{"compound": "amorphous SiO₂ surface with OH at an areal density of 4.1 nm⁻²", "system": "surface O atom (bonded to 2 Si, and to Hf of the adsorbate; 0.7 Å below the adsorbate-free surface's top heavy atom) beside intact adsorbed Hf(NEtMe)4, coverage 0.69 × 10¹⁴ cm⁻²", "method": "r2SCAN ΔSCF on r2SCAN+rVV10 geometries", "remark": "its lab check passed, but had no case like this; one small patch, and a learned potential made the glass; the surface is metastable, as it has a lower form; at best metastable, as a reacted form is lower", "O 1s core ionization energy (relative to the vacuum level of the surface with no adsorbate, calibrated using one experimental peak) [eV]": 537.37, "O 1s binding energy shift relative to the substrate peak [eV]": -0.83, "initial-state O 1s chemical shift referenced to the substrate signal [eV]": -0.28, "O 1s core-level shift from the substrate line (final-state part only) [eV]": -0.55}